DFT results

## monoclinic Zr2N2O (space group C2/m), (100) slab, 15.6 Å thick film
HSE results
calculated direct band gap: 2.943 eV

## tetragonal NpOSe (space group P4/nmm), (100) slab, 7.6 Å thick film
GGA-PBEsol results
mean nearest-neighbour (NN) spacing: 2.382 Å
geometric slab thickness excluding atomic radii: 6.590 Å
minimum atomic pair distance r_min: 2.065 Å

## YPt9Ga2 (space group P4/mmm), neutral Pt vacancy (site 4 of 4), 24-atom cell
r2SCAN+SOC results
DOS within ~0.4 eV of EF: 0.561 states/eV per atom

## tetragonal CoCrVTa (space group I4/mmm)
GGA-PBEsol results
bulk modulus K: 216 GPa

## monoclinic La6As2SeS3 (space group C2/m), neutral sulfur-on-arsenic antisite defect (S_{As}), 36-atom supercell, referenced to the pure elements
MACE-MPA-0 (machine-learned potential) results
energy of formation: -1.04 eV

## Ba2MgF6 (space group P-3m1)
SevenNet-0 (machine-learned potential) results
cell volume per atom: 15.0 Å^3/atom

## tetragonal WTi2Ge2 (space group P4/mbm), neutral nitrogen in an interstitial position (N_{i}), 30-atom supercell, referenced to the pure elements
rev-vdW-DF2 results
remark: doubtful: it includes the strain energy of another functional's geometry
energy of formation: -1.30 eV

## monoclinic Al4InAs3Sb2 (space group C2), (100) slab, 9.4 Å thick film
HSEsol results
calculated direct band gap: 1.306 eV

## tetragonal MnNb4Ta3 (space group P4/mmm), (110) slab, 11.3 Å thick film
r2SCAN+rVV10 results
surface formation energy: 2.72 J/m2

## trigonal Y3C2 (space group P-3m1), (11-20) slab, 7.2 Å thick film
r²SCAN results
mean nearest-neighbour (NN) spacing: 2.285 Å
geometric slab thickness excluding atomic radii: 5.496 Å
minimum atomic pair distance r_min: 2.220 Å

## Hf2WSi2 (space group P4/mbm), (100) surface, 6.6 Å film
MS-PBEl results
remark: doubtful: it includes the strain energy of another functional's geometry
surface formation energy: 2.68 J/m2

## tetragonal SnCd2Zn4O8 (space group I4/mmm)
r²SCAN results
cell volume per atom: 12.0 Å^3/atom

## orthorhombic IrPdYb (space group Imma)
SevenNet-l3i5 (machine-learned potential) results
bulk modulus K: 146 GPa

## tetragonal IrCs2FCl5 (space group I4mm)
HSE results
largest single-site spin moment (m_max): 0.675 Bohr magnetons

## Nb5Sn (space group C2/m), Al substituting for Sn, 1 in 4
r2SCAN+SOC results
remark: doubtful: it includes the strain energy of another functional's geometry
energy of substitution: -0.05 eV

## ZnMo2, (10-10)-oriented slab, around 12 Å thick, {211} surface in the parent cubic setting
r²SCAN results
calculated VBM–CBM gap: 0.00 eV

## SrMg3C8 (space group Cm)
PET-OMat-S (machine-learned potential) results
remark: doubtful: the cell and its end members may not have kept one structure
enthalpy of mixing ΔH_mix from the C2/m end members MgC2 and SrC2: 58.03 meV/atom

## tetragonal BiNiBa2O6 (space group I4/mmm)
r²SCAN results
remark: doubtful
DOS within ~0.4 eV of EF: 0.210 states/eV per atom

## monoclinic TaSn2TiS8 (space group P2/m)
HSEsol results
calculated VBM–CBM gap: 0.00 eV

## BaSr2Pd2 (space group Cmc21), (110) surface, 13.2 Å film
mBEEF results
electron work function: 2.56 eV

## Hf4PtAu7Al4 (space group F-43m), far pair
revTPSS results
DOS within ~0.4 eV of EF: 0.309 states/eV per atom

## CdZn7S6Se2 (space group P1)
MS0 results
calculated width of the largest electronic gap close to EF: 2.152 eV
calculated energy gap between occupied and unoccupied states: 2.152 eV

## stannite Cu2CdSnS4 (space group I-42m), Pt substituting for Cd, 1 in 4
HSE results
largest single-site spin moment (m_max): 0.767 Bohr magnetons

## hexagonal WC, substitutional magnesium impurity at the tungsten site (Mg_{W}), dopant: Mg, 6.25%
r2SCAN+SOC results
DOS within ~0.4 eV of EF: 0.275 states/eV per atom

## tetragonal Zn3Pt12Nb (space group P4/mmm), neutral nitrogen in an interstitial position (N_{i}), simulation box of 32 atoms
GGA-PBEsol results
DOS within ~0.4 eV of EF: 0.632 states/eV per atom

## WCrB (space group Immm), (100) surface, 7.6 Å film
r²SCAN results
DOS within ~0.2 eV of EF: 0.685 states/eV per atom

## GeSi6C (space group Amm2)
r²SCAN results
DOS within ~0.4 eV of EF: 0.093 states/eV per atom

## monoclinic CoSbS (space group P21/c)
OFR2 results
remark: doubtful: it includes the strain energy of another functional's geometry
ΔEf: -0.46 eV atom⁻¹

## rhombohedral BiMgSrI (space group R-3m)
r2SCAN+D3(BJ) results
hole effective mass (harmonic mean over directions): 0.354 m0

## cubic AlFe4Hf (space group F-43m), neutral vacant iron site (Va_{Fe}), simulation box of 24 atoms
PBEsol+DMFT results
largest persistent d-electron local moment in the paramagnet: 0.957 Bohr magnetons
highest instantaneous on-site magnetic moment of the d electrons: 1.982 Bohr magnetons

## orthorhombic BaTeI (space group Immm)
GGA-PBEsol results
ΔEf: -1.60 eV atom⁻¹

## rhombohedral GaMg3 (space group R-3m)
r²SCAN results
lattice parameter a: 6.100 Å
lattice parameter c: 29.84 Å
mass per unit volume: 2.955 g cm⁻³
mean nearest-neighbour (NN) spacing: 3.017 Å
minimum atomic pair distance r_min: 2.990 Å